Computed values

Within hybrid DFT (HSE06), MnMoV2 [F-43m, cubic] is found to have a compression modulus of 254 GPa. Within DFT (r2SCAN), Br2F4Rb2Se [I4/mmm, tetragonal] is found to have a unit-cell edge length a of 7.190 Å, a c of 9.042 Å, a ρ of 3.451 g/cm^3 and an avg. NN distance r_NN of 2.280 Å. Al3GaN4 [C2/m, monoclinic] (at 8 GPa) was studied in DFT (r2SCAN), where its unit-cell edge length a equals 9.491 Å, its lattice constant b equals 2.861 Å, its c equals 4.958 Å, its ρ equals 5.178 g/cm^3, its avg. NN distance r_NN equals 2.006 Å and its shortest bond length from Ga to its first coordination sphere equals 2.052 Å. In experiments on GaP (F-43m), the band gap is 2.26 eV (cubic, 300 K). zinc-blende gallium phosphide was studied in DFT-LDA, where its theoretical energy band gap equals 1.38 eV. Within DFT (PBEsol), As2Cd2CuO8 [P-1, triclinic] is found to have a transverse elastic wave velocity in the polycrystal of 2.069 km s⁻¹ and a θ_D^el of 289.3 K. Within DFT (PBEsol), AgCo4Nb [F-43m, cubic] is found to have an enthalpy of formation of -0.02 eV per atom. Within hybrid DFT (HSE06), AgBaLaS3 [Cmcm, orthorhombic] is found to have an enthalpy of formation of -1.88 eV per atom. Within DFT (r2SCAN), InGa4P2Sb3 [I-4m2] is found to have a compression modulus of 61 GPa. CuHfSn [P63mc, hexagonal] (-1% strain applied along the [1-100] axis) was studied in DFT-LDA, where its theoretical energy band gap equals 0.00 eV. HgPb5Se3Te3 [P3m1, trigonal] was studied in DFT (r2SCAN), where its m_e* equals 0.20 m0. Within r²SCAN+D4, BiIn2P [P3m1, trigonal] (remark: doubtful: it includes the strain energy of another functional's geometry) is found to have an enthalpy of formation of -0.11 eV per atom. Within DFT (PBEsol), CNRuTi [P-3m1, trigonal] is found to have an enthalpy of formation of -0.28 eV per atom.